[hybrid DFT (HSE06)] ZnCu2SiSSe3 (Cm, #8), +1.6% biaxial strain in the (001) plane: cell length a = 7.823 angstrom, lattice parameter b = 7.891 angstrom, unit cell dimension c = 6.660 angstrom, crystallographic density D_x = 4.860 g/cc, mean nearest-neighbour (NN) spacing = 2.282 angstrom, smallest first-neighbour distance of selenium = 2.299 angstrom